Calculated properties

RPBE ΔSCF on r2SCAN+rVV10 geometries gives a surface Co atom (bonded to H and 9 Co, and to C of the adsorbate; level with the adsorbate-free surface's top heavy atom) beside the adsorbed product of the step NMe2* → MeN=CH2* + H* (earlier: NMe2 is adsorbed alone) on clean Co(0001) (coverage 1.19 per nm²) (remark: its lab check passed, but had no case like this; the product may have lower forms; about the mean of a spin-split line) a cobalt 2p3/2 core-electron binding energy shift (ΔCEBE) from the same level in the substrate of -0.09 eV. r2SCAN+rVV10 gives the antipolar Pbca phase of Hf<sub>0.5</sub>Zr<sub>0.5</sub>O<sub>2</sub> with Ge and Ti substituted on 6.25% and 6.25% of the cation sites, respectively (stress-free, one quasi-random Hf14Zr14Ge2Ti2O64 cell) an effective number of nearest neighbors of Ge of 5.7, a d<sub>mean</sub>(Ge), bond length of 1.947 Å, an effective number of nearest neighbors of Hf of 6.8, a d<sub>mean</sub>(Hf), bond length of 2.130 Å, an effective number of nearest neighbors of Zr of 6.8 and a d<sub>mean</sub>(Zr), bond length of 2.143 Å. r2SCAN+rVV10//rev-vdW-DF2 gives the reaction CH3F* → CH3* + F* on Rh(100) (remark: not checked against measurements) a surface reaction energy ΔE, each adsorbate in its own cell of -1.01 eV. one-shot HSE06 on r2SCAN+rVV10 orbitals and geometries gives a substrate-free ZrO<sub>2</sub> film 6 cation layers thick, cut parallel to the (-111) plane of the monoclinic P21/c crystal (bare, doped with 2 Lu for Zr and 1 O vacancy per 44 Å² cell, dopants in the second cation layer) (remark: the same calculation in r2SCAN+rVV10 missed its lab check; includes a move of the O vacancy to the surface) a segregation energy per Lu atom from the film center, negative if favored of -0.490 eV per Lu. DFT-PBEsol gives the band of the Ru-C stretch of CH bonded to two C and Ru (the higher in wavenumber of 2 such; 2 modes per cell) at the reacting site before the step O-H* + O-Ru(EtCp)* → (O)2Ru* + EtCpH (earlier: Ru(EtCp)(dmpd) binds at O-H and loses dmpd as Hdmpd; dmpd = 2,4-dimethylpentadienyl) on amorphous SiO<sub>2</sub> with 4.1 OH/nm² (1.5 nm² cell) (remark: not checked against measurements; one small patch, and a learned potential made the glass; less sure, as it couples to atoms that were held; rough, from few k-points) an IR band intensity per simulation cell (sum over both field directions parallel to the surface) of 24 km/mol. DD-PBE0 on HSE06 geometries gives the Zn<sub>Ga</sub>-V<sub>O</sub> complex in monoclinic gallium oxide (charge 0, spin 1/2, on the O site with 3 Ga at a mean 1.91 Å and the Ga site with 6 O at a mean 2.00 Å, about C1 symmetry, nucleus: Ga with 3 O at 1.84 to 1.88 Å, with the most spin) (remark: this charge is never the stable one; the isotropic part lacks core polarization) an A<sub>iso</sub>(⁶⁹Ga) of 2478 MHz and a b(⁶⁹Ga) (axial hf term, A∥ = a + 2b) of 79.0 MHz. r2SCAN+rVV10//rev-vdW-DF2 predicts that adsorbed AlI on θ-CuAl<sub>2</sub>(101) with mixed Al/Cu termination (remark: the same calculation in rev-vdW-DF2 missed its lab check on binding energies) has a free energy of adsorption with harmonic vibrational contributions at 200 °C and 10 Pa of -1.28 eV, a free energy of adsorption with harmonic vibrational contributions at 300 °C and 10 Pa of -1.04 eV and a free energy of adsorption with harmonic vibrational contributions at 400 °C and 10 Pa of -0.79 eV. r2SCAN+rVV10 gives the etch step (*Ge)2(*SiF)GeF → (*Ge)2GeF2 + *Si (F moving from its neighbour; once the site has reacted with 1 F2) on bare Si<sub>0.5</sub>Ge<sub>0.5</sub>(100) surface, buckled-dimer p(2×2) phase (1.22 nm² cell) (remark: one random arrangement of the alloy) a zero-point energy correction to the activation energy of -0.04 eV and a zero-point correction to the reaction energy of -0.03 eV. r2SCAN-D4//ωB97X-D3(BJ) predicts that gaseous RuO(CH2CHCHCH2)(CO)2 has a ΔE<sub>ST</sub> (triplet minus singlet) of 31.5 kJ mol⁻¹. B3LYP-D4/C-PCM gives TS3 for Ge–O bond cleavage in Ge(OH)-OGeOH (GeO cluster model) by aqueous HF<sub>2</sub>⁻ (3 further explicit waters, etchant at 1 mol/L, associative path; at this point: 2 Ge-O bonds form and Ge-O breaks) a germanium–oxygen separation along the bond to the leaving group of 3.556 Å and an absolute value of the imaginary frequency of 55 1/cm. hybrid DFT (HSE06) gives the point defect Pt<sub>Zn</sub> in cubic MgZn<sub>7</sub>Se<sub>8</sub> (magnesium zinc selenide) in F-43m (an ordered alloy, on the 4b site with 4 Se neighbours at a mean 2.47 Å) (remark: spin-orbit coupling matters here, and is left out; less sure for a partly filled d or f shell; a charge may not be stable; the host's gap may be too narrow) a (−1/−2) charge transition level above the VBM of 2.46 eV and a (−1/−2) charge transition level below the CBM of 0.03 eV. DFT (r2SCAN) gives an O atom (bonded to 2 In and 2 Ga at 1.94 to 2.25 Å) in amorphous indium gallium oxide with an atomic In:Ga ratio of 1:1 (defect-free, quenched sample 8) (remark: such values missed their lab check; a learned potential made the glass; the sign means little, as η is near 1) a C_Q(¹⁷O) of -2.49 MHz and an asymmetry η<sub>Q</sub> of the quadrupole coupling tensor of 1.